{"compound": "4H-SiC", "space_group": "P63mc", "system": "Ge on Si's site next to a vacancy of C, on the hexagonal site of Si and the quasi-cubic site of C, net spin 0 μB at charge 0 and 1 μB at charge -1, in a metastable form at charge -1", "method": "DD-r²SCAN", "mass-weighted displacement ΔQ between charge states 0 and -1 [amu^½ Å]": 1.93, "largest single-atom relaxation between charge states 0 and -1 [Å]": 0.14}